Computed values

the gas-phase ligand swap Nb(N(CH₃)₂)5 + SiH₂Cl₂ → Nb(N(CH₃)₂)4Cl + SiH₂ClN(CH₃)₂ was studied in transition-state theory with Eckart tunneling on PW6B95-D3(BJ)//ωB97X-D3(BJ) (remark: not checked against measurements), where its log10 of the rate constant in cm³ molecule⁻¹ s⁻¹ (100 °C, high-pressure limit) equals -19.3, its log10 of the rate constant in cm³ molecule⁻¹ s⁻¹ (200 °C, high-pressure limit) equals -18.8, its log10 of the rate constant in cm³ molecule⁻¹ s⁻¹ (300 °C, high-pressure limit) equals -18.5 and its log10 of the rate constant in cm³ molecule⁻¹ s⁻¹ (400 °C, high-pressure limit) equals -18.2.
the protonolysis reaction WO(OH)₃F(g) + H₂O(g) → WO(OH)₄(g) + HF(g) was studied in transition-state theory with Eckart tunneling on PBE0-D3(BJ)//ωB97X-D3(BJ) (remark: the same calculation in ωB97M-V missed its lab check on rates), where its log10 of the rate constant in cm³ molecule⁻¹ s⁻¹ (100 °C, high-pressure limit) equals -16.1, its log10 of the rate constant in cm³ molecule⁻¹ s⁻¹ (200 °C, high-pressure limit) equals -15.5, its log10 of the rate constant in cm³ molecule⁻¹ s⁻¹ (300 °C, high-pressure limit) equals -15.2 and its log10 of the rate constant in cm³ molecule⁻¹ s⁻¹ (400 °C, high-pressure limit) equals -14.9.